DFT results

1. added Ru atom in a-Y2O3, charge q = -1, EF − E_VBM = Eg/2, mean of the per-cell minimum-energy sites: r2SCAN meta-GGA (remark: not checked against measurements; a learned potential made the glass; charge or spin leaves the guest in some cells; the glass settled further in some cells) incorporation energy with respect to bulk Ru 4.70 eV, dissolution energy with respect to a free Ru atom -1.57 eV
2. ZrC (#225), Rh on the C site (Rh_C): PBEsol on r²SCAN geometries (remark: not checked against measurements) Rh impurity formation energy, referenced to bulk Rh and diamond 4.42 eV